Computed values

Within PBEsol on HSE06 geometries, C replacing B (CB) in h-boron nitride (P6$_{3}$/mmc) (at the measured lattice, charge 0, spin 1/2, about C3v symmetry, nucleus: B with 3 N at 1.44 to 1.45 Å, 4.33 Å from the atom with the most spin, mean of 3 alike) is found to have a ¹¹B isotropic HFCC of 0.74 MHz, an axial part b of the boron-11 hyperfine tensor (where A∥ = a + 2b) of -0.48 MHz, a ¹¹B quadrupolar coupling constant C$_{Q}$ of 3.40 MHz and a Voronoi spin population of the atom of 0.009 electrons.